DFT results

YGe₃ in #63
functional: HISS
density of states within about 0.2 eV of the Fermi level: 0.249 states/eV per atom

Ta2Nb, (10-10) film, about 12 Å thick ({211} on the underlying cubic axes), with Zr for the outermost Ta
functional: GGA-PBEsol
density of states within about 0.2 eV of the Fermi level: 1.376 states/eV per atom